When a (10-11)-oriented surface of scandium nickel ruthenium phosphide ScNi3Ru3P4 in P-6m2 is calculated with PET-MAD (on structures that it relaxed, not DFT), the MLIP activation barrier Ea for CO dissociation from the gas phase at MLIP-optimized geometries is 0.00 eV and the MLIP activation barrier Ea for dissociation of adsorbed CO at MLIP-optimized geometries is 1.55 eV.
When the (210) surface of MoNiP in Pnma is calculated with PET-MAD (on structures that it relaxed, not DFT), the MLIP activation barrier Ea for CO dissociation from the gas phase at MLIP-optimized geometries is 1.25 eV and the MLIP activation barrier Ea for dissociation of adsorbed CO at MLIP-optimized geometries is 2.98 eV.
We ran PET-MAD, on structures that it relaxed and DFT didn't on a (131)-oriented surface of terbium nickel silicide TbNiSi3 in Cmmm (remark: on (131), nearest to Si and Tb) and found that its MLIP activation barrier Ea for CO dissociation from the gas phase at MLIP-optimized geometries is 0.74 eV, its MLIP activation barrier Ea for dissociation of adsorbed CO at MLIP-optimized geometries is 2.71 eV and its CO dissociation TS energy from a machine-learning potential on structures it optimized is 0.74 eV.
We ran PET-MAD (on structures that it relaxed, not DFT) on a (20-21)-oriented surface of scandium nickel osmium phosphide ScNi3Os3P4 in P-6 and found that its MLIP activation barrier Ea for CO dissociation from the gas phase at MLIP-optimized geometries is 0.00 eV and its MLIP activation barrier Ea for dissociation of adsorbed CO at MLIP-optimized geometries is 2.79 eV.